Calculated properties

1. ZrSc<sub>2</sub>ZnN<sub>4</sub> [I-4]: SevenNet-0+D3(BJ) (machine-learned potential) cell volume per atom 14.2 Å^3/atom
2. Zn<sub>4</sub>AuPd<sub>3</sub> [P4/mmm]: DFT (PBEsol) density of states within about 0.2 eV of the Fermi energy 0.242 states/eV per atom